First-principles data

## ordered SnSe₁.₂₅S₀.₇₅ (space group Cm)
HSE06 hybrid DFT results
formation energy: -0.39 eV/atom

## LaAuSe2 (space group C2/m)
r²SCAN+D4 results
mean electronic relative permittivity: 6.983
long-wavelength refractive index (mean over directions): 2.643

## 2H-WS₂ (space group P6₃/mmc), -3% uniaxial strain parallel to [11̄00]
r²SCAN+D3(BJ) results
energy relative to the unstrained cell: 13.18 meV/atom
uniaxial stress, positive in tension: -7.896 GPa

## BeInAlSeS₃ (space group P1)
HSE06 hybrid DFT results
electron effective mass: 0.26 m_e

## Ag2Zn3Al (space group R-3m)
DFT (PBEsol) results
density of states within about 0.2 eV of the Fermi level: 0.266 states/eV per atom
Drude plasma energy (mean over directions): 6.425 eV
Drude plasma energy (in the basal plane): 5.769 eV
Drude plasma energy (along c): 7.567 eV
resistivity times mean free path, ρλ (mean over directions): 12.35 10⁻¹⁶ Ω m²
resistivity times mean free path, ρλ (in the basal plane): 15.96 10⁻¹⁶ Ω m²

## IrCuAl₆ (space group P4/mmm)
MACE-MPA-0 (machine-learned potential) results
volume: 14.5 Å³/atom

## SrNi₂Si₂ (space group I4/mmm), biaxially strained by -3.6% in the (001) plane
r2SCAN meta-GGA results
lowest optical phonon at the zone centre (negative if imaginary): 150.1 cm⁻¹

## TaIr2In (space group I4/mmm)
PET-OMAD-S (machine-learned potential) results
shear modulus (Hill average): 105.2 GPa
Young's modulus (Hill average): 276.8 GPa
elastic constant C11: 342.8 GPa
elastic constant C12: 208.8 GPa
elastic constant C13: 187.5 GPa
elastic constant C33: 403.1 GPa

## LaScNi4In2 (space group P-6m2)
DFT-LDA results
formation energy: -0.41 eV/atom

## Y2Pd2Ge (space group Immm), on the lattice of La2Pd2Ge
SCAN results
density of states within about 0.2 eV of the Fermi level: 0.535 states/eV per atom

## BeCd₃S₂Te₂ (space group R3m)
PET-OMat-S (machine-learned potential) results
lowest optical phonon at the zone centre (negative if imaginary): 24.75 cm⁻¹

## half-Heusler ZrPtSn, -1.5% uniaxial strain parallel to [001]
BEEF-vdW results
remark: without LO-TO splitting
highest zone-center phonon: 188 cm-1

## Mg₂CdZn₃Te₆ (space group P3m1)
MACE-MPA-0 (machine-learned potential) results
remark: without LO-TO splitting
highest zone-center phonon: 179 cm-1

## La₂SeSPo (space group Cm)
DFT (PBEsol) results
static dielectric constant: 16.9

## YAgOSe (space group P4/nmm)
DFT (PBEsol) results
hole mass (harmonic mean over directions): 0.403 m_e
shear modulus (Hill average): 39.77 GPa
Young's modulus (Hill average): 103.4 GPa
elastic constant C11: 164.7 GPa
elastic constant C12: 70.35 GPa

## ZrRhP (space group F-43m)
evGW0@r²SCAN results
calculated band gap: 1.99 eV

## SrSnF₆ (space group R3̄m)
PET-MAD-S 1.6+D3(BJ) (machine-learned potential) results
formation energy: -3.36 eV/atom

## HfRuCoAl (space group F4̄3m)
MACE-MPA-0 (machine-learned potential) results
remark: without LO-TO splitting
highest zone-center phonon: 293 cm-1

## KVBr₆ (space group C2/m)
DFT (PBEsol) results
formation energy: -1.05 eV/atom

## Ru₂Cu (space group P6₃/mmc)
r2SCAN meta-GGA results
density: 11.16 g/cm³
mean distance to the nearest neighbour: 2.600 Å
lattice constant a: 2.663 Å
lattice constant c: 12.87 Å
mean distance from the Ru site to its 12 nearest neighbours: 2.642 Å

## LaYO₂F₂ (space group P4mm)
r2SCAN meta-GGA results
volume: 14.7 Å³/atom

## ordered Sc₀.₂₅Ga₀.₂₅Al₀.₅N (space group Cm)
PET-OMAD-S (machine-learned potential) results
bulk modulus: 175 GPa

## ZrAuZn₄ (space group P6/mmm), biaxially strained by -0.8% in the (112̄0) plane
r2SCAN meta-GGA results
strain normal to the (11-20) plane: 0.579 %

## Zr₃Ir₆Fe₂Co (space group C2/m)
BEEF-vdW results
volume: 15.3 Å³/atom